Computed values

1. KLiIrBr6 (P-31c, trigonal): r2SCAN+rVV10 plasma frequency 0.22 eV, rms Fermi velocity 0.51 ×10⁵ m/s, resistivity times mean free path 551 ×10⁻¹⁶ Ω m², lowest plasma frequency 0.19 eV, highest plasma frequency 0.23 eV, resistivity times mean free path along best axis 507 ×10⁻¹⁶ Ω m²
2. Cu3GeTe4 (Pmn21): r2SCAN+rVV10 plasma frequency 2.43 eV, rms Fermi velocity 4.19 ×10⁵ m/s, resistivity times mean free path 36.9 ×10⁻¹⁶ Ω m², lowest plasma frequency 2.30 eV, highest plasma frequency 2.65 eV, resistivity times mean free path along best axis 31.1 ×10⁻¹⁶ Ω m²
3. CaNiZn2 (Cmcm): DFT (r2SCAN) plasma frequency 4.87 eV, rms Fermi velocity 5.53 ×10⁵ m/s, resistivity times mean free path 12.6 ×10⁻¹⁶ Ω m², lowest plasma frequency 3.13 eV, highest plasma frequency 5.91 eV, resistivity times mean free path along best axis 9.67 ×10⁻¹⁶ Ω m²
4. NiMnS4 (Imma): DFT (r2SCAN) plasma frequency 0.62 eV, rms Fermi velocity 1.76 ×10⁵ m/s, resistivity times mean free path 239 ×10⁻¹⁶ Ω m², lowest plasma frequency 0.58 eV, highest plasma frequency 0.64 eV, resistivity times mean free path along best axis 216 ×10⁻¹⁶ Ω m²
5. PdCuAuGa (Pmmm, orthorhombic): DFT (r2SCAN) plasma frequency 6.84 eV, rms Fermi velocity 7.88 ×10⁵ m/s, resistivity times mean free path 8.87 ×10⁻¹⁶ Ω m², lowest plasma frequency 6.43 eV, highest plasma frequency 7.47 eV, resistivity times mean free path along best axis 8.25 ×10⁻¹⁶ Ω m²
6. ScZrFe4 (F-43m): DFT (r2SCAN) plasma frequency 3.11 eV, rms Fermi velocity 3.89 ×10⁵ m/s, resistivity times mean free path 22.7 ×10⁻¹⁶ Ω m², spin polarisation of current 44 %
7. Ca2LaAu (Pnma): DFT (r2SCAN) plasma frequency 1.64 eV, rms Fermi velocity 2.00 ×10⁵ m/s, resistivity times mean free path 39.7 ×10⁻¹⁶ Ω m², lowest plasma frequency 1.59 eV, highest plasma frequency 1.70 eV, resistivity times mean free path along best axis 38.4 ×10⁻¹⁶ Ω m²
8. Ti6O2N (Pnnm, orthorhombic): DFT (r2SCAN) plasma frequency 2.30 eV, rms Fermi velocity 2.34 ×10⁵ m/s, resistivity times mean free path 22.7 ×10⁻¹⁶ Ω m², lowest plasma frequency 1.82 eV, highest plasma frequency 2.52 eV, resistivity times mean free path along best axis 17.8 ×10⁻¹⁶ Ω m²
9. La3Au7Si4 (C2/m, monoclinic): DFT (r2SCAN) plasma frequency 3.00 eV, rms Fermi velocity 4.30 ×10⁵ m/s, resistivity times mean free path 25.9 ×10⁻¹⁶ Ω m², lowest plasma frequency 2.56 eV, highest plasma frequency 3.66 eV, resistivity times mean free path along best axis 18.2 ×10⁻¹⁶ Ω m²
10. Mo3PtB3 (Cmcm): DFT (r2SCAN) plasma frequency 3.75 eV, rms Fermi velocity 4.04 ×10⁵ m/s, resistivity times mean free path 15.2 ×10⁻¹⁶ Ω m², lowest plasma frequency 3.42 eV, highest plasma frequency 4.04 eV, resistivity times mean free path along best axis 13.8 ×10⁻¹⁶ Ω m²
11. Zr2Ni2IrPtAl2 (P-4m2, tetragonal): DFT (r2SCAN) plasma frequency 2.62 eV, rms Fermi velocity 3.48 ×10⁵ m/s, resistivity times mean free path 26.7 ×10⁻¹⁶ Ω m², lowest plasma frequency 1.20 eV, highest plasma frequency 4.20 eV, resistivity times mean free path along best axis 11.2 ×10⁻¹⁶ Ω m²
12. BaMg4Mn6O15 (Im-3m, cubic): r2SCAN+U plasma frequency 1.82 eV, rms Fermi velocity 4.76 ×10⁵ m/s, resistivity times mean free path 71.6 ×10⁻¹⁶ Ω m², spin polarisation of current 100 %
13. NiIr2Zn (C2/m, monoclinic): DFT (r2SCAN) plasma frequency 5.50 eV, rms Fermi velocity 4.54 ×10⁵ m/s, resistivity times mean free path 8.66 ×10⁻¹⁶ Ω m², lowest plasma frequency 3.61 eV, highest plasma frequency 6.48 eV, resistivity times mean free path along best axis 6.82 ×10⁻¹⁶ Ω m²
14. MgNiPtIn (F-43m, cubic): DFT (r2SCAN) plasma frequency 6.76 eV, rms Fermi velocity 7.56 ×10⁵ m/s, resistivity times mean free path 8.35 ×10⁻¹⁶ Ω m²
15. La4AsTe3 (Cmmm, orthorhombic): r2SCAN+rVV10 plasma frequency 3.12 eV, rms Fermi velocity 4.87 ×10⁵ m/s, resistivity times mean free path 26.2 ×10⁻¹⁶ Ω m², lowest plasma frequency 3.02 eV, highest plasma frequency 3.18 eV, resistivity times mean free path along best axis 25.3 ×10⁻¹⁶ Ω m²
16. Hf4MoPd (P4/mmm): DFT (r2SCAN) plasma frequency 4.31 eV, rms Fermi velocity 3.45 ×10⁵ m/s, resistivity times mean free path 9.90 ×10⁻¹⁶ Ω m², lowest plasma frequency 3.44 eV, highest plasma frequency 4.69 eV, resistivity times mean free path along best axis 8.23 ×10⁻¹⁶ Ω m²